formula  space group  case  method  workfunction [eV]
dihafnium sulfide  P63/mmc, no. 194  (10-10) slab, 8.7 Å thick layer  DFT-PBE  3.42
SrGe2  -  (11-20) film, about 8 Å thick  rSCAN  3.70